Calculated properties

* hexagonal Zr5Ir3N (space group P6_3/mcm): r²SCAN fully quasi-harmonic mean linear thermal expansivity at T = 300 K computed with r2SCAN 10.0 ppm/°C, degree of cancellation of the positive thermal expansivity contribution by negative-γ phonon modes at T = 300 K (r2SCAN meta-GGA) 0.0 %
* orthorhombic BaSiN2 (space group Cmce): r²SCAN+rVV10 volumetric mass density 5.33 g/cm3, decomposition energy (negative if stable) -134 meV atom⁻¹, crystal binding energy relative to isolated atoms 5.61 eV per atom
* orthorhombic HfTi2B4 (space group Immm): r²SCAN net spin moment 0.0 μB per atom
* rhombohedral ScTiN2 (space group R-3m): r²SCAN net spin moment 0.0 μB per atom
* cubic Ru2AlSi (space group Fm-3m): r²SCAN net spin moment 0.0 μB per atom
* LuI2Br (space group C2/m): r²SCAN+rVV10, averaged at 300 K mean hole effective mass mh* 1.02 m₀
* tetragonal Li2HgGeO4 (space group I-42m): GGA-PBEsol k²_max (thickness-shear mode) 10.6 %, largest thin-film transverse piezoelectric coefficient e31,f 0.91 C m⁻², (e31,f²/ε)_max 7.5 GPa
* monoclinic Ca3Zr2TiO9 (space group P2_1/c): r²SCAN formation energy from the elements -3.5 eV per atom
* Lu(BF4)F2 (space group P-42m): r²SCAN (remark: without LO-TO splitting) ω_max(Γ) 1142 cm^-1
* Zr2Ag3 (space group I4/mmm), no spin: r²SCAN average volume per atom 19 A^3/atom
* Li2CaSiO4 (space group I-42m): HSE calculated energy gap 7.2 eV
* monoclinic Ca2MgGaN3 (space group Cm): HSE calculated direct band gap 2.04 eV
* orthorhombic Ag2SrSnS4 (space group I222): r²SCAN formation energy from the elements -0.9 eV per atom
* orthorhombic AgCuZrS3 (space group Pmma): HSE calculated direct band gap 1.08 eV, volumetric mass density 4.95 g/cm3, decomposition energy (negative if stable) 12 meV atom⁻¹
* orthorhombic Rb2AuSb (space group Cmcm): r²SCAN+rVV10 formation energy from the elements -0.6 eV per atom
* rock-salt lanthanum phosphide (space group Fm-3m): r²SCAN+rVV10 volumetric mass density 5.10 g/cm3, decomposition energy (negative if stable) -237 meV atom⁻¹, crystal binding energy relative to isolated atoms 5.71 eV per atom [measured: density = 5.22 g/cm³, cohesive energy = 1050 kJ/mol (heats of formation)]
* Cs2AuSn2 (space group Cmcm): r²SCAN, from the optical spectrum free-carrier plasma energy 2.72 eV
* orthorhombic Ca3Zn2Ga2 (space group Immm): r²SCAN+rVV10 volumetric mass density 3.95 g/cm3, decomposition energy (negative if stable) 18 meV atom⁻¹, crystal binding energy relative to isolated atoms 2.72 eV per atom, density of states at the Fermi level 0.49 per eV per atom
* cubic MgIrSn (space group F-43m), wavelength: 633, thickness: 10: GGA-PBEsol b* 5, C*ab 5, integrated solar absorptance A_sol of an optically flat surface 33 %, luminous transmittance in daylight (10 nm film) 33 %, spectral width of the hyperbolic region 0.00 eV, polarised reflectance contrast ΔR at 633 nm 0 points
* orthorhombic Cs3Pt2Ge2I (space group Cmcm): r²SCAN+rVV10 calculated energy gap 0.0 eV
* monoclinic SrSnGeSe3S (space group P2_1/m): r²SCAN+rVV10 net spin moment 0.0 μB per atom
* WTcRuGa (space group F-43m): GGA-PBEsol intrinsic resistivity at 300 K 21 micro-ohm cm
* hexagonal CsTlTe (space group P6_3mc): r²SCAN with spin-orbit coupling r²SCAN band gap including spin–orbit coupling 1.39 eV
* LaCdSn2 (space group P4/mmm): r²SCAN average volume per atom 27 A^3/atom
* triclinic Li7NiMo2O10 (space group P1): r²SCAN+U volumetric mass density 4.26 g/cm3, decomposition energy (negative if stable) 42 meV atom⁻¹
* Ba2In13BiTe2 (space group Cmcm), wavelength: 633, thickness: 10: r²SCAN+rVV10, for the best-conducting or the mean polarisation energy of the lowest-lying plasmon mode for the most conducting or the mean polarization 11.21 eV
* tetragonal Ir3Pd3Pt4H2 (space group P-4m2), wavelength: 633, thickness: 10: GGA-PBEsol C*ab 3, integrated solar absorptance A_sol of an optically flat surface 20 %, luminous transmittance in daylight (10 nm film) 18 %, spectral width of the hyperbolic region 0.00 eV, polarised reflectance contrast ΔR at 633 nm 4 points, average 400–700 nm optical absorption per particle volume for a small spherical nanoparticle in water 11.4 μm² per μm³
* tetragonal Cs2Zn(N3)4 (space group I-42m): r²SCAN volumetric mass density 2.57 g/cm3, crystal binding energy relative to isolated atoms 3.94 eV per atom
* tetragonal magnesium indium telluride (space group I-42m): r²SCAN with independent particles and rev-vdW-DF2's gap high-frequency dielectric constant ε∞ in the independent-particle approximation 9.73, spread in the absorption edge across light polarizations 0.21 eV
* rhombohedral SrPd3H2 (space group R-3m): r²SCAN net spin moment 0.0 μB per atom
* cubic CaGe2S5 (space group Fd-3m): r²SCAN+rVV10 calculated Kane energy EP of the lowest direct interband transition 0.00 eV
* trigonal Mg2MoTe2Cl4 (space group P3m1): r²SCAN+rVV10 calculated Kane energy EP of the lowest direct interband transition 1.40 eV